When H2O adsorbed on a full inhibitor layer of CF3COOH (bound by CF3COOH → C2O2F3* + ½ H2; 6.3 per nm²) on bare Ru(0001) (1.57 nm² cell) is calculated with r²SCAN+rVV10, the change in the cell's dipole moment on adsorption (positive if its positive end points outward) is 0.11 e Å, the change in work function on adsorption is -0.14 eV, the zero-point correction to the adsorption energy is 0.15 eV and the harmonic entropy of adsorption (250 °C, 1 bar) is -166 J/(mol K). When the reaction O-H* + Ir(MeCp)(chd) → O-Ir(MeCp)(chd·H)* (Ir(MeCp)(chd) = (1,3-cyclohexadiene)(methylcyclopentadienyl)iridium) at a full inhibitor layer of (dimethylamino)trimethylsilane (bound by SiMe3(NMe2) + H* → SiC3H9* + C2H7N; 2.8 per nm²), less one molecule per cell, on OH-terminated amorphous SiO₂ (4.1 OH nm⁻²) (surface cell area 1.45 nm², p = 10 Pa) is calculated with transition-state theory on HSE06-D3(BJ)//r²SCAN+rVV10 (remark: not checked against measurements; one patch of a glass that a learned potential made; the slab has a lower form; with estimated vibrations), the log10 of the rate constant of the reaction from the adsorbed state in s⁻¹ (250 °C) is -9.3. We ran rev-vdW-DF2//r²SCAN+rVV10 on the reaction AlCl3 → AlCl3* (between the inhibitors) at a full inhibitor layer of butanethiol (bound by BuSH → C4H9S* + ½ H2; 6.1 per nm²), less one molecule per cell, on clean tungsten (110) surface (1.48 nm² surface unit cell) (remark: not checked against measurements; the inhibitors move aside, over an unknown barrier; the reference layer relaxed to a lower form; the top may be a constrained point on the way into the layer) and found that its transition-state energy (relative to the separated reactants) is 0.48 eV and its activation barrier (from the adsorbed state) is 0.89 eV. When the reaction O-H* + HfCpCl3 → O-Hf(C5H5)Cl2* + HCl (HfCpCl3 = trichloro(cyclopentadienyl)hafnium) at a full inhibitor layer of butanethiol (bound by BuSH + OH* → C4H9S* + H2O; 3.3 per nm²) on OH-terminated amorphous HfO₂ (6.7 OH nm⁻²) (surface cell area 1.19 nm², p = 10 Pa) is calculated with transition-state theory on HSE06-D3(BJ)//r²SCAN+rVV10 (remark: not checked against measurements; from a constrained structure, not a true saddle; one patch of a glass that a learned potential made; with estimated vibrations), the log10 of the net rate per site in s⁻¹, ignoring competing reactions (150 °C) is -1.4, the log10 of the net rate per site in s⁻¹, ignoring competing reactions (250 °C) is 0.8 and the log10 of the net rate per site in s⁻¹, ignoring competing reactions (350 °C) is 0.4. When the reaction Si2Cl6 → SiCl3* + SiCl3* at a full inhibitor layer of aniline (bound by aniline → C6H6N* + ½ H2; 4.5 per nm²) on clean TiN (100) facet (surface cell area 1.78 nm², p = 10 Pa) is calculated with transition-state theory on optB88-vdW//r²SCAN+rVV10 (remark: not checked against measurements; a higher saddle may lie on the way; its electronic state is in doubt; other bonds change too; the inhibitors move aside, over an unknown barrier; with estimated vibrations), the log10 of the rate constant of the reaction from the adsorbed state in s⁻¹ (400 °C) is -9.5. When the reaction MoO2Cl2 → MoO2Cl2 (which only trades Cl with the surface, and is left with no bond to it) on Cu(100), with half a layer of Cl in fourfold hollows (c(2×2)) (1.01 nm² cell, gas at 10 Pa) is calculated with transition-state theory on optB88-vdW//r²SCAN+rVV10 (remark: r2SCAN+rVV10 missed its lab check on sticking probabilities; a higher saddle may lie on the way; a product has no bond to the surface, and might desorb; the saddle may be that of another motion), the log10 of the reverse rate constant in s⁻¹ (250 °C) is 5.3. We ran r²SCAN+rVV10 on the reaction O-[C4H12NSi]* + HfCl4 → O-HfCl3* + [C4H12NSi]Cl at a full inhibitor layer of bis(dimethylamino)dimethylsilane (bound by SiMe2(NMe2)2 + H* → SiC4H12N* + C2H7N; 2.0 per nm²), less one molecule per cell, on amorphous MoO3 with 4.1 OH per nm² (a model of molybdenum's native oxide) (1.46 nm² cell) (remark: not checked against measurements; a surface atom is drawn up, over an unknown barrier; one patch of a glass that a learned potential made; the reference layer relaxed to a lower form) and found that its reaction energy (from the separated reactants to the adsorbed products) is -0.82 eV and its reaction energy (from the separated reactants to the separated products) is -0.26 eV. When the reaction SiMe2(NMe2)2 → SiMe2(NMe2)* + NMe2* (SiMe2(NMe2)2 = bis(dimethylamino)dimethylsilane) on wurtzite CoO(0001) with 5.7 bridging OH per nm² (a model of cobalt's native oxide) (1.40 nm² cell) is calculated with HSE06-D3(BJ)//r²SCAN+rVV10 (remark: r2SCAN+rVV10 missed its lab check on barriers), the transition-state energy (relative to the separated reactants) is -0.15 eV. When H2 adsorbed on amorphous WO3 with 4.1 OH per nm² (a model of tungsten's native oxide), carrying the product of MoO2(acac)2 → MoO2(acac)* + acac* (1.46 nm² surface unit cell) is calculated with HSE06-D3(BJ)//r²SCAN+rVV10 (remark: not checked against measurements; one patch of a glass that a learned potential made; the precursor's own reaction is doubtful), the molecular adsorption energy (negative if bound) is -0.09 eV. We ran transition-state theory on rev-vdW-DF2//r²SCAN+rVV10 on the reaction C4H9S* + H2 → BuSH + H* at a full inhibitor layer of butanethiol (bound by BuSH + OH* → C4H9S* + H2O; 3.8 per nm²) on model Ru native oxide: disordered RuO₂ overlayer on Ru(0001), 3.8 OH per nm² (surface cell area 1.57 nm², p = 10 Pa) (remark: r2SCAN+rVV10 missed its lab check on layers' densities and losses; a structure isn't fully relaxed; its electronic state is in doubt; one patch of a glass that a learned potential made; other bonds change too; the loss may only thin the layer) and found that its log10 of the net rate per site in s⁻¹, ignoring competing reactions (150 °C) is -12.3, its log10 of the net rate per site in s⁻¹, ignoring competing reactions (250 °C) is -8.3, its log10 of the net rate per site in s⁻¹, ignoring competing reactions (350 °C) is -5.7 and its log10 of the net rate per site in s⁻¹, ignoring competing reactions (450 °C) is -3.9. When the reaction O-H* + MoCl5 → O-MoCl4* + HCl at a full inhibitor layer of (dimethylamino)trimethylsilane (bound by SiMe3(NMe2) + H* → SiC3H9* + C2H7N; 3.3 per nm²), less one molecule per cell, on Si₀.₅Ge₀.₅(100):OH,H with OH on Si and H on Ge in each dimer, alternating sides along the row (1.22 nm² surface unit cell) is calculated with HSE06-D3(BJ)//r²SCAN+rVV10 (remark: not checked against measurements; an electron may have moved between the precursor and the surface; its electronic state is in doubt; one random arrangement of the alloy), the transition-state energy (relative to the separated reactants) is -0.21 eV, the activation barrier (from the adsorbed state) is 0.92 eV and the shift of the transition-state energy by the inhibitor (inhibited less uninhibited surface, each at its best site) is 0.91 eV. We ran r²SCAN+rVV10 on the reaction Mo(CO)6 → Mo(CO)5* + CO* on (0001) surface of cobalt with all fcc hollow sites occupied by hydrogen atoms (0.84 nm² surface unit cell) (remark: this method missed its lab check on barriers) and found that its activation barrier (from the adsorbed state) is 1.15 eV and its transition-state energy (relative to the separated reactants) is 0.69 eV.